[r2SCAN meta-GGA] B8Ti2V in #12: formation energy = -0.75 eV/atom
[r2SCAN meta-GGA] C2In2Mo2Sc in #194: formation energy = -0.31 eV/atom
[r2SCAN meta-GGA] 4H-BaO3Ru in #194: formation energy = -2.05 eV/atom
[r2SCAN meta-GGA] C16N3Ti20 in #83, NSP calculation: formation energy = -1.16 eV/atom
[HSE06 hybrid DFT] Cd6O8Sn in #225: formation energy = -1.18 eV/atom
[r2SCAN+rVV10] As5GaGeSiZn2 in #20: formation energy = -0.28 eV/atom
[r2SCAN meta-GGA] Cu3Te in #59: formation energy = 0.15 eV/atom
[r2SCAN meta-GGA] LiO7V6 in #166: formation energy = -2.29 eV/atom
[r2SCAN meta-GGA] SrMgSi4O10 in P4/ncc: formation energy = -3.08 eV/atom
[r2SCAN meta-GGA] Cd2InLiS4 in #10: formation energy = -0.89 eV/atom
[r2SCAN+rVV10] BiCuSI2 in P3m1: formation energy = -0.37 eV/atom
[r2SCAN meta-GGA] AlF3 in P6/mmm: formation energy = -3.86 eV/atom; vs expt.: AlF3 (R-3c): formation enthalpy = -3.9136 eV/atom (single crystal, 298.15 K, fluorine combustion calorimetry)